Simulation summary

Formula	Symmetry	Case	Method	Ionization potential (IP) [eV]
RhSr$_{2}$SbO$_{6}$	P2$_{1}$/c	(10$\bar{1}$) surface, terminated by 2 O over O, from the bulk band edges	hybrid DFT (HSE06)	5.92
SrVAs$_{2}$O$_{8}$	C2/m	(11$\bar{1}$) surface, terminated by O over Sr, from the bulk band edges	hybrid DFT (HSE06)	7.08